Computed values

The (001) surface of Mg5SeS4 (I4/mmm) (ending in MgS over MgS, MgS and MgS, from the bulk band edges) was studied in r²SCAN, where its electron affinity equals 2.20 eV.
Within r²SCAN, hexagonal Y$_{3}$CoAlS$_{7}$(11-20) (P6$_{3}$) (Y termination above YS, from the bulk band edges) is found to have an electron affinity of 3.73 eV.
The (110) surface of Al2SiO5 (Pnnm) (ending in 2 O over half a plane of Al2Si2O2 and O, from the bulk band edges) was studied in r²SCAN, where its electron affinity equals 3.90 eV.
Within HSE, a (001)-oriented surface of monoclinic Gd$_{2}$Si$_{2}$O$_{7}$ (gadolinium disilicate) (P2$_{1}$/c) (O termination above O and GdO$_{2}$, from the bulk band edges) is found to have an electron affinity of 1.17 eV.
The (110) surface of AgTeO2(NO3) (Pbcn) (ending in Ag over 2 O, from the bulk band edges) was studied in HSE, where its electron affinity equals 3.66 eV.
monoclinic RuPSe(100) (P2$_{1}$/c) (Se termination above Ru, from the bulk band edges) was studied in r²SCAN, where its electron affinity equals 4.73 eV.
The (010) surface of NH4BePO4 (Pna21) (ending in H over O, H and N, from the bulk band edges) was studied in r²SCAN, where its electron affinity equals 0.81 eV.
The (011) surface of BaGa2Se4 (Cccm) (ending in 2 Se over BaGa2, from the bulk band edges) was studied in r2SCAN+rVV10, where its electron affinity equals 3.90 eV.
The (001) surface of CaMoO4 (C2/m) (ending in O over Mo, from the bulk band edges) was studied in r²SCAN, where its electron affinity equals 3.80 eV.
Within HSE, tetragonal Cu$_{2}$MgSiS$_{4}$(105) (I-42m) (S termination above Cu, Si, S and S, from the bulk band edges) is found to have an electron affinity of 2.97 eV.
A (110)-oriented surface of monoclinic Ca$_{2}$Ta$_{2}$O$_{7}$ (calcium pyrotantalate) (C2/m) (O termination above O and Ca, from the bulk band edges) was studied in HSE, where its electron affinity equals 1.96 eV.
Within r²SCAN, B8 baria(10-10) (Ba termination above 2 O, from the bulk band edges) is found to have an electron affinity of -1.07 eV. Measurements on BaO (Fm-3m) find an electron affinity of 0.6 eV (approximate, oxide cathode, photoemission and absorption thresholds).
Within HSE, orthorhombic CaY$_{2}$S$_{4}$(001) (Pnma) (S termination above Y, from the bulk band edges) is found to have an electron affinity of 3.85 eV.
wurtzite-stannite Cu$_{2}$HgGeS$_{4}$(010) (Pmn2$_{1}$) (2 S termination above 2 Cu, from the bulk band edges) was studied in HSE, where its electron affinity equals 4.56 eV.
Within HSE, tetragonal ordered Sn$_{0.25}$Ge$_{0.5}$Si$_{0.25}$(101) (I-42d) (half a plane of Ge termination above Sn, from the bulk band edges) is found to have an electron affinity of 3.56 eV.
Within r2SCAN+rVV10, a (110)-oriented surface of cubic Cs$_{2}$GeCl$_{6}$ (caesium hexachlorogermanate) (Fm-3m) (2 Cl termination above Cs$_{2}$GeCl$_{2}$, from the bulk band edges) is found to have an electron affinity of 4.87 eV.
monoclinic Sr$_{2}$Bi$_{2}$O$_{5}$(100) (P2$_{1}$/m) (O termination above Bi, from the bulk band edges) was studied in r²SCAN, where its electron affinity equals 2.54 eV.
Within r²SCAN, a (100)-oriented surface of orthorhombic BaGe$_{2}$ (barium digermanide) (Pnma) (Ba termination above Ge, from the bulk band edges) is found to have an electron affinity of 2.51 eV.
Within HSE, monoclinic CaTiGeO$_{5}$(110) (C2/c) (O termination above CaGeO, from the bulk band edges) is found to have an electron affinity of 4.22 eV.
Within HSE, the (10-2) surface of HfTi3O8 (P-1) (ending in HfTiO6 over 2 Ti, from the bulk band edges) is found to have an electron affinity of 3.54 eV.
Within HSE, double perovskite Sr$_{2}$MnMoO$_{6}$(001) (P2$_{1}$/c) (O termination above 2 Sr, from the bulk band edges) is found to have an electron affinity of 1.52 eV.
The (111) surface of zinc-blende GeSi (F-43m) (ending in Ge over Si, from the bulk band edges) was studied in HSE, where its electron affinity equals 4.01 eV.
The (101) surface of CsNb(PO4)2 (C2/m) (ending in O over O and 2 O, from the bulk band edges) was studied in HSE, where its electron affinity equals 4.52 eV.
The (210) surface of AlF3 (Pm-3m) (ending in half a plane of AlF2 over F, from the bulk band edges) was studied in HSE, where its electron affinity equals 3.05 eV.